* L12 ScRh₃, r2SCAN-relaxed structure: LAK ρ₀λ figure of merit in the constant-mean-free-path approximation 7.69 ×10⁻¹⁶ Ω m²
* Hf2Si (I4/mcm), r2SCAN structure: LAK (ρ₀λ)_a, constant mean free path 33.3 ×10⁻¹⁶ Ω m², product of bulk resistivity and electron mean free path for current along c, with constant mean free path 12.3 ×10⁻¹⁶ Ω m², resistivity times electron mean free path (same λ for all states, from the directional mean of the conductivity) 21.2 ×10⁻¹⁶ Ω m²
* Ti₃Pd₅ (P4/mmm, No. 123), r2SCAN-relaxed structure: LAK (remark: the lattice has imaginary phonons at 295 K in one or more functionals) (ρ₀λ)_a, constant mean free path 11.4 ×10⁻¹⁶ Ω m², product of bulk resistivity and electron mean free path for current along c, with constant mean free path 32.3 ×10⁻¹⁶ Ω m², resistivity times electron mean free path (same λ for all states, from the directional mean of the conductivity) 14.5 ×10⁻¹⁶ Ω m²
* SrAg2 (Imma), r2SCAN structure, axes a < b < c: LAK (ρ₀λ)_a, constant mean free path 15.8 ×10⁻¹⁶ Ω m², ρ₀λ product along b (constant mean free path approximation) 22.8 ×10⁻¹⁶ Ω m², product of bulk resistivity and electron mean free path for current along c, with constant mean free path 19.1 ×10⁻¹⁶ Ω m², resistivity times electron mean free path (same λ for all states, from the directional mean of the conductivity) 18.8 ×10⁻¹⁶ Ω m²
* rock salt YBi (Fm3̄m, No. 225), r2SCAN-relaxed structure: r2SCAN meta-GGA (remark: without dispersion, so weakly bound layers or chains may lie too far apart) ρ₀λ figure of merit in the constant-mean-free-path approximation 80.2 ×10⁻¹⁶ Ω m²
* antiperovskite Ti₃AlN, r2SCAN-relaxed structure: DFT (PBEsol) (remark: the lattice has imaginary phonons at 295 K in one or more functionals) ρ₀λ figure of merit in the constant-mean-free-path approximation 21.7 ×10⁻¹⁶ Ω m²
* Mg₂Pb (Pnma, No. 62), r2SCAN cell and atomic positions, with c > a > b: DFT (PBEsol) (ρ₀λ)_a, constant mean free path 23.2 ×10⁻¹⁶ Ω m², ρ₀λ product along b (constant mean free path approximation) 19.9 ×10⁻¹⁶ Ω m², product of bulk resistivity and electron mean free path for current along c, with constant mean free path 28.3 ×10⁻¹⁶ Ω m², resistivity times electron mean free path (same λ for all states, from the directional mean of the conductivity) 23.3 ×10⁻¹⁶ Ω m²
* Zr₅Pt₃ (P6₃/mcm, No. 193), r2SCAN-relaxed structure: r2SCAN meta-GGA (ρ₀λ)_a, constant mean free path 30.2 ×10⁻¹⁶ Ω m², product of bulk resistivity and electron mean free path for current along c, with constant mean free path 10.7 ×10⁻¹⁶ Ω m², resistivity times electron mean free path (same λ for all states, from the directional mean of the conductivity) 18.8 ×10⁻¹⁶ Ω m²
* Ti₆Ge₅ (Ibam, No. 72), structure optimized with r2SCAN, axes chosen so that b > a > c: r2SCAN meta-GGA (ρ₀λ)_a, constant mean free path 25.3 ×10⁻¹⁶ Ω m², ρ₀λ product along b (constant mean free path approximation) 42.5 ×10⁻¹⁶ Ω m², product of bulk resistivity and electron mean free path for current along c, with constant mean free path 14.0 ×10⁻¹⁶ Ω m², resistivity times electron mean free path (same λ for all states, from the directional mean of the conductivity) 22.3 ×10⁻¹⁶ Ω m²
* Li2Ca2Ta3O10 (I4/mmm), r2SCAN structure: r2SCAN meta-GGA (ρ₀λ)_a, constant mean free path 29.4 ×10⁻¹⁶ Ω m², product of bulk resistivity and electron mean free path for current along c, with constant mean free path 1170 ×10⁻¹⁶ Ω m², resistivity times electron mean free path (same λ for all states, from the directional mean of the conductivity) 43.5 ×10⁻¹⁶ Ω m²
* LaRhZn (Pnma, No. 62), r2SCAN cell and atomic positions, with c > a > b: DFT (PBEsol) (ρ₀λ)_a, constant mean free path 29.4 ×10⁻¹⁶ Ω m², ρ₀λ product along b (constant mean free path approximation) 16.4 ×10⁻¹⁶ Ω m², product of bulk resistivity and electron mean free path for current along c, with constant mean free path 33.4 ×10⁻¹⁶ Ω m², resistivity times electron mean free path (same λ for all states, from the directional mean of the conductivity) 24.0 ×10⁻¹⁶ Ω m²
* La₃Ga (Pm3̄m, No. 221), r2SCAN-relaxed structure: LAK (remark: the lattice has imaginary phonons at 295 K in one or more functionals) ρ₀λ figure of merit in the constant-mean-free-path approximation 11.4 ×10⁻¹⁶ Ω m²
* Heusler MgNi2In (Fm-3m): RPBE (remark: not checked against measurements) ρ₀λ figure of merit in the constant-mean-free-path approximation 7.89 ×10⁻¹⁶ Ω m²
* Ru7B3 (P63mc), r2SCAN structure: r2SCAN meta-GGA (ρ₀λ)_a, constant mean free path 17.0 ×10⁻¹⁶ Ω m², product of bulk resistivity and electron mean free path for current along c, with constant mean free path 12.0 ×10⁻¹⁶ Ω m², resistivity times electron mean free path (same λ for all states, from the directional mean of the conductivity) 14.9 ×10⁻¹⁶ Ω m²
* YNi₄Si (Cmmm, No. 65), structure optimized with r2SCAN, axes chosen so that b > a > c: r2SCAN meta-GGA (ρ₀λ)_a, constant mean free path 14.9 ×10⁻¹⁶ Ω m², ρ₀λ product along b (constant mean free path approximation) 9.55 ×10⁻¹⁶ Ω m², product of bulk resistivity and electron mean free path for current along c, with constant mean free path 10.4 ×10⁻¹⁶ Ω m², resistivity times electron mean free path (same λ for all states, from the directional mean of the conductivity) 11.2 ×10⁻¹⁶ Ω m²
* YPdPb (P6̄2m, No. 189), r2SCAN-relaxed structure: DFT (PBEsol) (ρ₀λ)_a, constant mean free path 52.8 ×10⁻¹⁶ Ω m², product of bulk resistivity and electron mean free path for current along c, with constant mean free path 13.2 ×10⁻¹⁶ Ω m², resistivity times electron mean free path (same λ for all states, from the directional mean of the conductivity) 26.4 ×10⁻¹⁶ Ω m²
* ScNiC₂ (P4/nmm, No. 129), r2SCAN-relaxed structure: DFT (PBEsol) (ρ₀λ)_a, constant mean free path 13.2 ×10⁻¹⁶ Ω m², product of bulk resistivity and electron mean free path for current along c, with constant mean free path 11.5 ×10⁻¹⁶ Ω m², resistivity times electron mean free path (same λ for all states, from the directional mean of the conductivity) 12.6 ×10⁻¹⁶ Ω m²
* B2 SrCd, r2SCAN-relaxed structure: r2SCAN meta-GGA ρ₀λ figure of merit in the constant-mean-free-path approximation 13.9 ×10⁻¹⁶ Ω m²
* Ni₂In₃ (P3̄m1, No. 164): TASK (remark: not checked against measurements) (ρ₀λ)_a, constant mean free path 13.1 ×10⁻¹⁶ Ω m², product of bulk resistivity and electron mean free path for current along c, with constant mean free path 20.1 ×10⁻¹⁶ Ω m², direction-averaged ρ₀λ product (constant mean free path approximation) 14.8 ×10⁻¹⁶ Ω m²
* SrBi3 (Pm-3m), r2SCAN structure: r2SCAN meta-GGA (remark: without dispersion, so weakly bound layers or chains may lie too far apart) ρ₀λ figure of merit in the constant-mean-free-path approximation 13.0 ×10⁻¹⁶ Ω m²
* YRh₅ (P6/mmm, No. 191), r2SCAN-relaxed structure: HSE06 hybrid DFT (ρ₀λ)_a, constant mean free path 9.13 ×10⁻¹⁶ Ω m², product of bulk resistivity and electron mean free path for current along c, with constant mean free path 5.11 ×10⁻¹⁶ Ω m², resistivity times electron mean free path (same λ for all states, from the directional mean of the conductivity) 7.23 ×10⁻¹⁶ Ω m²
* ZrRhP (Pnma, No. 62), r2SCAN cell and atomic positions, with c > a > b: LAK (remark: its Fermi surface is small, so slight doping could change this greatly) (ρ₀λ)_a, constant mean free path 183 ×10⁻¹⁶ Ω m², ρ₀λ product along b (constant mean free path approximation) 171 ×10⁻¹⁶ Ω m², product of bulk resistivity and electron mean free path for current along c, with constant mean free path 161 ×10⁻¹⁶ Ω m², resistivity times electron mean free path (same λ for all states, from the directional mean of the conductivity) 171 ×10⁻¹⁶ Ω m²
* Na2Tl (C2221), r2SCAN structure, axes a < c < b: r2SCAN meta-GGA (remark: its Fermi surface is small, so slight doping could change this greatly) (ρ₀λ)_a, constant mean free path 146 ×10⁻¹⁶ Ω m², ρ₀λ product along b (constant mean free path approximation) 192 ×10⁻¹⁶ Ω m², product of bulk resistivity and electron mean free path for current along c, with constant mean free path 153 ×10⁻¹⁶ Ω m², resistivity times electron mean free path (same λ for all states, from the directional mean of the conductivity) 162 ×10⁻¹⁶ Ω m²
* Ca3Au (Pnma), r2SCAN structure, axes c < a < b: HSE06 hybrid DFT (ρ₀λ)_a, constant mean free path 23.8 ×10⁻¹⁶ Ω m², ρ₀λ product along b (constant mean free path approximation) 18.1 ×10⁻¹⁶ Ω m², product of bulk resistivity and electron mean free path for current along c, with constant mean free path 20.1 ×10⁻¹⁶ Ω m², resistivity times electron mean free path (same λ for all states, from the directional mean of the conductivity) 20.4 ×10⁻¹⁶ Ω m²
* Ba₃Sn₅ (Cmcm, No. 63), r2SCAN cell and atomic positions, with c > a > b: DFT (PBEsol) (ρ₀λ)_a, constant mean free path 49.8 ×10⁻¹⁶ Ω m², ρ₀λ product along b (constant mean free path approximation) 36.3 ×10⁻¹⁶ Ω m², product of bulk resistivity and electron mean free path for current along c, with constant mean free path 34.7 ×10⁻¹⁶ Ω m², resistivity times electron mean free path (same λ for all states, from the directional mean of the conductivity) 39.3 ×10⁻¹⁶ Ω m²
* Li₂BaMg₂Si₂ (R3̄m, No. 166), r2SCAN-relaxed structure: r2SCAN meta-GGA (remark: its Fermi surface is small, so slight doping could change this greatly; it has a gap, or nearly one, in some functional, so may be no metal) (ρ₀λ)_a, constant mean free path 275 ×10⁻¹⁶ Ω m², product of bulk resistivity and electron mean free path for current along c, with constant mean free path 307 ×10⁻¹⁶ Ω m², resistivity times electron mean free path (same λ for all states, from the directional mean of the conductivity) 285 ×10⁻¹⁶ Ω m²
* L12 Zr₃Al: TASK (remark: not checked against measurements) ρ₀λ figure of merit in the constant-mean-free-path approximation 14.5 ×10⁻¹⁶ Ω m²
* La₂Ni₂I (P6̄m2, No. 187), r2SCAN-relaxed structure: HSE06 hybrid DFT (remark: without dispersion, so weakly bound layers or chains may lie too far apart) (ρ₀λ)_a, constant mean free path 18.1 ×10⁻¹⁶ Ω m², product of bulk resistivity and electron mean free path for current along c, with constant mean free path 96.3 ×10⁻¹⁶ Ω m², resistivity times electron mean free path (same λ for all states, from the directional mean of the conductivity) 24.8 ×10⁻¹⁶ Ω m²
* LuTl₃ (Pm3̄m, No. 221), r2SCAN-relaxed structure: r2SCAN meta-GGA ρ₀λ figure of merit in the constant-mean-free-path approximation 10.7 ×10⁻¹⁶ Ω m²
* D023 Al₃Zr (I4/mmm, No. 139), tetragonal D0₂₃ phase, Pearson symbol tI16: DFT (PBEsol) (remark: not checked against measurements) (ρ₀λ)_a, constant mean free path 15.9 ×10⁻¹⁶ Ω m², product of bulk resistivity and electron mean free path for current along c, with constant mean free path 30.5 ×10⁻¹⁶ Ω m², direction-averaged ρ₀λ product (constant mean free path approximation) 19.0 ×10⁻¹⁶ Ω m²
* antiperovskite Y₃SnC, r2SCAN-relaxed structure: r2SCAN meta-GGA ρ₀λ figure of merit in the constant-mean-free-path approximation 22.6 ×10⁻¹⁶ Ω m²
* Zr5CuSn3 (P63/mcm), r2SCAN structure: LAK (ρ₀λ)_a, constant mean free path 34.9 ×10⁻¹⁶ Ω m², product of bulk resistivity and electron mean free path for current along c, with constant mean free path 11.1 ×10⁻¹⁶ Ω m², resistivity times electron mean free path (same λ for all states, from the directional mean of the conductivity) 20.4 ×10⁻¹⁶ Ω m²